DFT results

formula & theory & remark & Allen-Feldman thermal conductivity at 300 K [W/mK] & thermal diffusivity κ/(ρc) at 300 K [mm²/s] \\
\hline
a-C$_3$H$_2$ (density 1.812 g/cm³) & r2SCAN+rVV10 & a learned potential made the glass; this method failed its lab check; its conductivities tend to be low & 1.00 & 0.557 \\
amorphous zirconium aluminum hafnium oxynitride (Zr$_{0.48}$Al$_{0.31}$Hf$_{0.21}$O$_{1.144}$N$_{0.467}$) & r2SCAN+rVV10 & a learned potential made the glass; this method failed its lab check; its conductivities tend to be low & 0.950 & 0.384 \\
a-Al$_{0.68}$Hf$_{0.19}$Si$_{0.13}$O$_{1.66}$ & r2SCAN+rVV10 & a learned potential made the glass; this method failed its lab check; its conductivities tend to be low & 1.01 & 0.434 \\
amorphous Si45Al41Zr14 oxide & r2SCAN+rVV10 & a learned potential made the glass; this method failed its lab check; its conductivities tend to be low & 0.930 & 0.453 \\
amorphous As33Ag17S50 & r2SCAN+rVV10 & a learned potential made the glass; this method failed its lab check; its conductivities tend to be low & 0.210 & 0.127 \\
a-Al$_{0.87}$La$_{0.13}$O$_x$ & r2SCAN+rVV10 & a learned potential made the glass; this method failed its lab check; its conductivities tend to be low & 1.20 & 0.510 \\
a-Ge$_{0.84}$Pb$_{0.16}$O$_{1.84}$ & r2SCAN+rVV10 & a learned potential made the glass; this method failed its lab check; its conductivities tend to be low & 0.518 & 0.266 \\
amorphous silicon magnesium oxynitride (Si$_{0.56}$Mg$_{0.44}$O$_{1.115}$N$_{0.296}$) & r2SCAN+rVV10 & a learned potential made the glass; this method failed its lab check; its conductivities tend to be low & 1.14 & 0.512 \\